DFT results

formula; symmetry; system; functional; ballistic conductance per area (across the (001) plane) [×10¹⁵ S/m²]; ballistic conductance per area (across the (100) plane) [×10¹⁵ S/m²]; ballistic conductance per area (across the (010) plane) [×10¹⁵ S/m²]; ballistic conductance per area (across the (110) plane) [×10¹⁵ S/m²]; ballistic conductance per area (across the (101) plane) [×10¹⁵ S/m²]; ballistic conductance per area (across the (011) plane) [×10¹⁵ S/m²]
BaAu₂In₂; Pnma; r2SCAN structure, axes b < a < c; HSE06; 0.292; 0.329; 0.478; 0.461; 0.329; 0.461
Lu₃Cu₄Si₄; Immm; r2SCAN structure, axes a < b < c; r²SCAN; 0.194; 0.326; 0.243; 0.323; 0.318; 0.246